wurtzite aluminum nitride, phosphorus on the nitrogen site, charge +3, spin 1/2, about C1 symmetry, nucleus: Al with 4 N at 1.87 to 1.91 Å, 4.97 Å from the atom with the most spin by PBEsol on HSE06 geometries (remark: a lower, rearranged state exists; the isotropic part lacks core polarization) → ²⁷Al isotropic hyperfine coupling constant 8.12 MHz, b(²⁷Al) = (A∥ − A_iso)/2 2.09 MHz
α-Al2O3 (R-3c), Cl on O's site next to a vacancy of Al, charge +1, spin 1/2, about C1 symmetry, nucleus: Al with 6 O at 1.82 to 2.01 Å, 1.88 Å from the atom with the most spin by r2SCAN on HSE06 geometries (remark: the ground state is unsure; the isotropic part lacks core polarization) → ²⁷Al isotropic hyperfine coupling constant -14.4 MHz, b(²⁷Al) = (A∥ − A_iso)/2 1.32 MHz